Computed values

Q: What does DFT-PBEsol give for TiZr2SnS8 (C2/m, no. 12)?
A: The ΔH_mix relative to TiSn3S8 (R-3m) and TiZr3S8 (R-3m) is 34.09 meV per atom.